Computed values

rev-vdW-DF2//r²SCAN+rVV10 run on initially bare 4H-SiC(11-20), after adsorbing 1.9 F per nm², reaction F(g) → F(surface), 1.07 nm² cell (remark: r2SCAN+rVV10 missed its lab check on metals) finished: mean reaction energy (from zero up to this coverage) = -5.58 eV
DD-r²SCAN run on HfSiO4 [I41/amd], Si on Hf's site, net spin 1 μB at charge +1 and 0 μB at charge 0 (remark: the same atoms are lower as another defect; the carrier moves to other atoms on the way, and a lower barrier may exist; such barriers missed their lab check, and real ones can be far lower) finished: classical capture barrier from the configuration-coordinate curves (hole capture at charge 0) = 0.04 eV, Marcus capture barrier (hole capture at charge 0) = 0.00 eV
PBEsol + Landauer transport run on Ag substituting for Al at the Σ5 (310)[001] symmetric tilt grain boundary in θ-CuAl2, 2.2 at/nm² of solute (remark: the same calculation in r2SCAN missed its lab check on pure metals' clean boundaries; may include another fault beside the boundary; may not be converged) finished: specific resistance added to the clean boundary's = 0.121 fΩ m², specific resistance = 0.568 fΩ m², mean electron reflection probability = 35.2 %, Landauer conductance per area = 0.6195 ×10¹⁵ S/m²
HSE06 on r²SCAN+rVV10 geometries run on tetragonal (P42/nmc) phase of HfO2 doped with La on 6.25% of cation sites, with 1.56% of the O sites vacant for charge compensation, in-plane lattice fixed to the polar phase's (111) plane at +1% biaxial strain, most stable orientation of this phase, one Hf30La2O63 special quasirandom structure (remark: the same calculation in r2SCAN+rVV10 missed its lab check; the tetragonal cell is distorted, and is tetragonal only on average) finished: energy relative to the polar Pca21 film = 22.0 meV per formula unit
r²SCAN on r²SCAN+rVV10 geometries run on bare Ru(0001), F atom (bonded to Ti, and to Ru of the surface; F-Ti 1.93 Å, F-surface Ru 2.19 Å; one of 2 alike) of intact adsorbed TiF4, coverage 0.99 per nm² finished: Bader charge of F (ground state) = -0.69 e, Bader charge of F (with the core hole, counting its charge) = -0.03 e, adsorbate's gain of Bader electrons with the core hole (which overstates the charge transfer) = 0.51
a mean-field microkinetic model on r²SCAN+rVV10//rev-vdW-DF2 (worse than guessing on published processes) run on thermal ALD of HfN on Hf/N-terminated HfN(100) from HfCl4, then H2, then NH3, doses: 10 Pa for 2 s then 100 Pa for 10 s then 100 Pa for 10 s, with 5 s purges (remark: this model missed its lab check; the model lacks some of a nitride's states, so a lack of growth may be false; no growth of HfN; that may be false, as this functional puts deposition too far uphill) finished: net Hf growth per cycle (400 °C) = 0.0054 atoms/nm², net N growth per cycle (400 °C) = 0.0071 atoms/nm²
r2SCAN run on amorphous In-Ga-Zn oxide (In:Ga:Zn = 5:1:3), In atom (bonded to 5 O; to 6 O without the defect; 2.39 Å from the defect) at an O vacancy (charge +2; the missing O was bonded to 1 In, 1 Ga and 1 Zn; nearest metals Ga at 1.8 Å, Zn at 2.1 Å, In at 2.4 Å, Zn at 3.3 Å and In at 3.4 Å) (remark: not checked against measurements; a learned potential made the glass; without the cell's charged background, about 0.2 eV higher per unit of positive charge; with the core hole its sign may differ) finished: initial-state In 1s binding-energy shift (relative to its element's mean in the defect-free film) = -0.12 eV, initial-state In 1s binding-energy shift (relative to the same atom without the defect) = 0.33 eV
r²SCAN+rVV10 + harmonic transition-state theory on rescaled rev-vdW-DF2 geometries and vibrations run on outward diffusion of H at the Si/Ti-terminated C54-TiSi2(131) surface, axes a < b < c, 1.4 H atoms/nm², from its most stable site up to 2.15 Å deep to that on the surface, no tunneling (remark: not checked against measurements) finished: log10 of the rate constant in s⁻¹ (200 °C) = 11.4, log10 of the rate constant in s⁻¹ (300 °C) = 11.8, log10 of the rate constant in s⁻¹ (400 °C) = 12.0
PBE0-D3(BJ)/SMD//B3LYP-D4 run on Si-Si bond cleavage in SiH2F-SiH3 (a cluster model of silicon) by OH⁻ in aqueous solution, extra explicit waters: 3, etchant: 1 M, mechanism: associative, path: alternative to the lowest found (remark: this method missed its lab check; rough, as a constrained structure stands in for a saddle) finished: Gibbs energy barrier at 25 °C (largest rise from the reactants or any minimum reached first) = 32.5 kJ/mol
r²SCAN+rVV10 run on bare (110)-oriented copper surface, surface Cu atom (bonded to H and 11 Cu; 1.0 Å below the adsorbate-free surface's top heavy atom) beside the adsorbed product of the step N2H4 → NHNH2* + H* (N2H4 dissociates at a bond to H), θ = 0.93 nm⁻² (remark: the product may have lower forms) finished: bond length Cu-H = 1.88 Å, shortest bond length Cu-Cu = 2.46 Å, longest bond length Cu-Cu = 2.62 Å
BEEF-vdW on rescaled rev-vdW-DF2 geometries run on substitutional Rh at a top-layer Ru site of Al/Ru-terminated RuAl(110) (remark: the same calculation in rev-vdW-DF2 missed its lab check on pure metals) finished: substitution energy (Rh taken from solid Rh, Ru returned to solid Ru) = -1.09 eV, segregation energy (from the like site 4.2 Å deep, negative if this site is favored) = -0.14 eV
HISS run on beta-Si3N4 [P63/m], Mg on Si's site next to Ti on Si's site, net spin 0 μB at charge 0 and 1 μB at charge -1, in a metastable form at charge -1 (remark: such values missed their lab check) finished: vertical emission energy if radiative (electron capture at charge 0) = 1.85 eV, vertical photoionization energy (hole release from charge 0) = 4.77 eV
HSE06-D3(BJ)//r²SCAN+rVV10 run on hydroxylated α-cristobalite SiO2(101) with 4.9 single silanols per nm², reaction O-Fe(acac)2* + H2O → O-Fe(OH)(acac)* + Hacac (co-reactant's ligand exchange; following O-H* + Fe(acac)3 → O-Fe(acac)2* + Hacac; the grafted Fe is bonded to one O of the surface), slab model with a 1.63 nm² lateral cell (remark: not checked against measurements) finished: adsorption energy before reaction (negative if bound) = -0.79 eV, reaction energy (from the separated reactants to the separated products) = 0.75 eV, reaction energy (from the separated reactants to the adsorbed products, before desorption) = 0.12 eV, desorption energy of the gaseous product = 0.63 eV
r2SCAN run on a-InGaZnO (In:Ga:Zn = 1:2:1), O atom (bonded to 2 Ga and 1 Zn at 1.82 to 1.93 Å) (the lower in coupling of 2 such), quenched structure 7, no defects (remark: such values missed their lab check; a learned potential made the glass) finished: quadrupole coupling C_Q of ¹⁷O = 4.79 MHz, field-gradient asymmetry η = 0.77
PBEsol on r²SCAN geometries run on cubic ruthenium monosilicide [Pm-3m], vacancy-mediated Sb diffusion, replacing silicon, with a silicon-site vacancy as its partner (remark: the same calculation in r2SCAN missed its lab check) finished: activation energy of diffusion at a fixed vacancy concentration = 2.25 eV
r2SCAN run on amorphous In2O3, O atom (bonded to 4 In at 2.07 to 2.41 Å), defect-free, quenched sample 7 (remark: such values missed their lab check; a learned potential made the glass) finished: quadrupole coupling C_Q of ¹⁷O = -3.09 MHz, field-gradient asymmetry η = 0.36
HSE06 run on substitutional N on the O site in amorphous Ga-Zn-O (Ga:Zn = 2:1), averaged across sites (remark: a learned potential made the glass; not checked against measurements, and a related check on crystals missed; a single hole may be bound too weakly) finished: effective correlation energy U = 0.09 eV
r²SCAN+rVV10 run on unsupported (011) nanosheet comprising 8 cationic layers of orthorhombic Pbcn-HfO2, Miller indices referred to a 4.9 × 5.7 × 5.2 Å cell, 3 H2O adsorbed per 38 Å² surface cell on each side (remark: not checked against measurements) finished: mean bond length of OH bound to 2 cations (at the surface) = 2.14 Å, mean Bader charge of OH bound to 2 cations (at the surface) = -0.69 e, mean bond length of H2O bound to 1 cation (at the surface) = 2.28 Å, mean Bader charge of H2O bound to 1 cation (at the surface) = 0.01 e
r²SCAN+rVV10 on rescaled PBEsol geometries run on cobalt disilicide (597), CaF₂ structure, non-reconstructed, cut off-axis from (111), complete Si–Co–Si sandwich atop each terrace, step-edge termination with the third lowest PBEsol energy midway between the Si-rich and Co-rich limits, fewest neighbors on Co (4), 1 fewer Si per edge repeat than bulk and terraces account for (remark: not checked against measurements) finished: work function = 4.92 eV
r2SCAN run on orthorhombic Pmc2₁ MgZnO2 with Ta at 1.3×10²¹ cm⁻³ on 6.25% of Mg sites, ordered alloy, periodic array of neutral dopants, at the undoped r2SCAN lattice, site symmetry 1 (remark: not checked against measurements; another form is close in energy, and other methods may prefer it) finished: change from spin-orbit coupling in the Fermi level's depth in the band (undoped host with as many electrons in rigid bands) = 0.000 eV
PBEsol on HSE06 geometries run on w-aluminium nitride, Zn–vacancy defect pair (Zn_Al–V_N), charge -1, spin 1/2, about Cs symmetry, nucleus: Zn with 3 N at 2.03 to 2.09 Å, part of the defect, 2.86 Å from the atom with the most spin finished: quadrupole coupling eQVzz/h of ⁶⁷Zn = 12.8 MHz, net spin on the atom (in its Voronoi cell) = 0.083 electrons
r2SCAN run on m-zirconium oxide, C–Nb defect pair (C_O–Nb_Zr), -1 charge state, on the oxygen site with 4 zirconium neighbors between 2.15 and 2.27 Å (remark: such values missed their lab check) finished: initial-state O 1s binding-energy shift from the perfect crystal (one atom 3.2 Å from the defect's centre, the higher in value of 2 sorts there) = -0.17 eV, initial-state O 1s binding-energy shift from the perfect crystal (one atom 3.4 Å from the defect's centre, the lower in value of 2 sorts there) = -0.26 eV, initial-state O 1s binding-energy shift from the perfect crystal (one atom 3.4 Å from the defect's centre, the higher in value of 2 sorts there) = -0.18 eV, initial-state O 1s binding-energy shift from the perfect crystal (one atom 3.5 Å from the defect's centre) = -0.18 eV, initial-state O 1s binding-energy shift from the perfect crystal (one atom 3.7 Å from the defect's centre) = -0.20 eV, initial-state O 1s binding-energy shift from the perfect crystal (one atom 4.4 Å from the defect's centre) = -0.24 eV
LAK on r²SCAN geometries run on amorphous Ga-Zn oxide (Ga:Zn = 1:5), O atom (bonded to 1 Ga and 2 Zn; 2.85 Å from the defect) at interstitial H (charge -1; as H on metal; nearest metals Zn at 1.6 Å, Zn at 1.7 Å, Zn at 2.8 Å, Zn at 3.1 Å and Zn at 3.2 Å) (remark: such values missed their lab check; a learned potential made the glass; usually not the lowest form at this charge; includes a lasting rearrangement of the glass) finished: quadrupole coupling C_Q of ¹⁷O = 3.25 MHz
r²SCAN-D4//ωB97X-D3(BJ) run on gas-phase protolysis Ir(CH2CHCHCH2)Cp + HCl → Ir(CH2CHCHCH2)Cl + CpH (remark: the same calculation in ωB97M-V missed its lab check on transition metals' reaction enthalpies) finished: reaction enthalpy at 298 K = 94.5 kJ/mol